First-principles data

Sc2IrGe3 [Cm, No. 8]
functional: DFT (r2SCAN)
Ir–Ge nearest-neighbor distance: 2.40 angstrom
Sc–Ir nearest-neighbor distance: 2.75 angstrom
Sc–Ge nearest-neighbor distance: 2.82 angstrom

Ag2MgAlSe4 [I-4]
functional: r2SCAN+rVV10
Al–Se nearest-neighbor distance: 2.39 angstrom
Mg–Se nearest-neighbor distance: 2.56 angstrom
Ag–Se nearest-neighbor distance: 2.60 angstrom

Rh2Ir [I4/mmm, No. 139]
functional: DFT (r2SCAN)
Rh–Ir nearest-neighbor distance: 2.68 angstrom

Ni2Zn2Ge [P-3m1, No. 164]
functional: DFT (r2SCAN)
Ni–Ge nearest-neighbor distance: 2.36 angstrom
Ni–Zn nearest-neighbor distance: 2.48 angstrom

C11H9NO4 [P-1, No. 2]
functional: r2SCAN+rVV10
H–N nearest-neighbor distance: 1.01 angstrom
H–O nearest-neighbor distance: 1.01 angstrom
C–H nearest-neighbor distance: 1.08 angstrom
C–O nearest-neighbor distance: 1.23 angstrom
C–N nearest-neighbor distance: 1.36 angstrom
distance between nearest carbon atoms: 1.38 angstrom

LaIr2P [P6_222, No. 180]
functional: DFT (r2SCAN)
Ir–P nearest-neighbor distance: 2.30 angstrom
La–Ir nearest-neighbor distance: 3.08 angstrom

La2AlGe6 [C2/m, No. 12]
functional: DFT (r2SCAN)
distance between nearest germanium atoms: 2.48 angstrom
Al–Ge nearest-neighbor distance: 2.58 angstrom
La–Ge nearest-neighbor distance: 3.18 angstrom

C10H17N3O5 [P-1, No. 2]
functional: r2SCAN+rVV10
H–O nearest-neighbor distance: 0.97 angstrom
H–N nearest-neighbor distance: 1.04 angstrom
C–H nearest-neighbor distance: 1.08 angstrom
C–O nearest-neighbor distance: 1.25 angstrom
C–N nearest-neighbor distance: 1.33 angstrom
distance between nearest carbon atoms: 1.38 angstrom

Fr2BiInI6 [Fm-3m, No. 225]
functional: r2SCAN+rVV10
Bi–I nearest-neighbor distance: 3.07 angstrom
In–I nearest-neighbor distance: 3.15 angstrom
Fr–I nearest-neighbor distance: 4.39 angstrom

Y4Al5Si6 [Cmc21]
functional: DFT (r2SCAN)
Al–Si nearest-neighbor distance: 2.41 angstrom
distance between nearest silicon atoms: 2.51 angstrom
Y–Si nearest-neighbor distance: 2.90 angstrom
Y–Al nearest-neighbor distance: 2.99 angstrom

K2Pd2Tl [R-3m, No. 166]
functional: r2SCAN+rVV10
Pd–Tl nearest-neighbor distance: 2.72 angstrom
K–Pd nearest-neighbor distance: 3.10 angstrom

MnCoAs2 [P-3m1]
functional: DFT (r2SCAN)
Co–As nearest-neighbor distance: 2.41 angstrom
Mn–As nearest-neighbor distance: 2.60 angstrom

Ca2IrAu3Ga4 [P-4m2, No. 115]
functional: DFT (r2SCAN)
Au–Ga nearest-neighbor distance: 2.53 angstrom
Ir–Ga nearest-neighbor distance: 2.54 angstrom
Ca–Au nearest-neighbor distance: 3.18 angstrom

Rb3AgNi2F9 [C2/m, No. 12]
functional: r2SCAN+U
Ni–F nearest-neighbor distance: 1.95 angstrom
Ag–F nearest-neighbor distance: 2.14 angstrom
Rb–F nearest-neighbor distance: 2.88 angstrom

LaFeSi2 [R-3m, No. 166]
functional: DFT (r2SCAN)
Fe–Si nearest-neighbor distance: 2.38 angstrom
La–Si nearest-neighbor distance: 3.12 angstrom

SrCaMnS3 [Pnma, No. 62]
functional: DFT (r2SCAN)
Mn–S nearest-neighbor distance: 2.38 angstrom
Ca–S nearest-neighbor distance: 2.80 angstrom
Sr–S nearest-neighbor distance: 3.01 angstrom